Q: What does DFT-r2SCAN give for hexagonal ZnWN2 (P6_3/mmc) (at 300 K)?
A: The median group velocity of heat-carrying phonons along the direction of lowest thermal conductivity is 2.3 km/s and the median τ of heat-carrying phonons along the direction of lowest κ is 8.0 ps.